Calculated properties

* gas-phase protonolysis Al(CH₃CH(CH₃)O)(CH₃)₂ + CH₃CH₂OH → Al(CH₃CH(CH₃)O)(CH₃CH₂O)(CH₃) + CH₄: ωB97X-D3(BJ) reacting Al-C bond length in reactant 1 1.95 Å, Mayer bond order in reactant 1 of the Al–C bond involved in the reaction 1.08, Hirshfeld partial charge on the Al atom of the first reactant 0.61 e, second reactant's reacting H–O bond length 0.96 Å, Mayer bond index for the H-O bond that reacts in the second reactant 0.98